Computed values

compound & symmetry & system & functional & lowest zone-center optical phonon frequency (negative if imaginary) [cm-1] \\
\hline
epsilon-molybdic oxide & - & +0.75% [001] uniaxial strain & r2SCAN+rVV10 & 97.80 \\
Ge1 Ru1 Zr2 & #11 & in the Zr2CoGe lattice & DFT-PBEsol & 92.66 \\
Co1 Ni2 Pt6 Zn3 & #12 & - & MACE-MPA-0 (machine-learned potential) & 34.05 \\
Ti2MoAlN2 & Imm2 & - & PET-MAD-S 1.6 (machine-learned potential) & 172.2 \\